formula & space group & system & theory & remark & defect formation energy [eV] \\
\hline
Ca$_{3}$TaO$_{6}$ & No. 148 & neutral oxygen interstitial, vs. pure elements, 40 atoms/cell & HSE06 hybrid DFT & doubtful: it includes the strain energy of another functional's geometry & -2.13 \\
Sc$_{2}$IrInO$_{8}$ & No. 65 & neutral oxygen vacancy (next to 1 In and 2 Sc), vs. pure elements, 24 atoms/cell & MACE-MPA-0 (machine-learned potential) & - & 0.96 \\
Y$_{3}$Si & No. 62 & neutral yttrium vacancy (14-fold site), in the yttrium-rich limit, using a cell of 32 atoms & r2SCAN+rVV10 & doubtful: it includes the strain energy of another functional's geometry & 2.87 \\
Tl$_{6}$SBr$_{4}$ & No. 128 & neutral sulfur vacancy, vs. pure elements, 44 atoms/cell & DFT-LDA & doubtful: it includes the strain energy of another functional's geometry & 2.61 \\
La$_{5}$Zn$_{2}$Te & No. 140 & neutral tellurium interstitial, vs. pure elements, 32 atoms/cell & r2SCAN+D4 & doubtful & -1.72 \\
La$_{2}$PtPd$_{5}$ & No. 55 & neutral lanthanum vacancy, vs. pure elements, 32 atoms/cell & HSE06 hybrid DFT & doubtful: it includes the strain energy of another functional's geometry & 5.60 \\
Zn$_{3}$Al & No. 139 & neutral zinc vacancy (site 1 of 2), in the zinc-rich limit, using a cell of 32 atoms & BEEF-vdW & doubtful: it includes the strain energy of another functional's geometry & 0.21 \\
Nb$_{2}$MoN$_{3}$ & No. 187 & neutral molybdenum vacancy, vs. pure elements, 48 atoms/cell & HSE06 hybrid DFT & doubtful: it includes the strain energy of another functional's geometry & -0.89 \\
ordered MoS$_{1.25}$Se$_{0.75}$ & No. 156 & neutral selenium vacancy (site 3 of 3), vs. pure elements, 36 atoms/cell & r2SCAN+D3(BJ) & - & 2.84 \\
Sn$_{5}$Ge$_{3}$Si$_{6}$ & No. 1 & neutral antisite germanium on the silicon sublattice (next to 1 Ge and 3 Sn), vs. pure elements, 28 atoms/cell & r2SCAN meta-GGA & - & -0.13 \\
Ga$_{4}$Al$_{2}$P$_{5}$As & No. 156 & neutral gallium vacancy (site 2 of 4), vs. pure elements, 36 atoms/cell & DFT-LDA & doubtful: it includes the strain energy of another functional's geometry & 4.50 \\
PtPd$_{3}$In$_{4}$ & No. 166 & neutral palladium vacancy (8-fold site), vs. pure elements, 32 atoms/cell & r2SCAN meta-GGA & - & 1.04 \\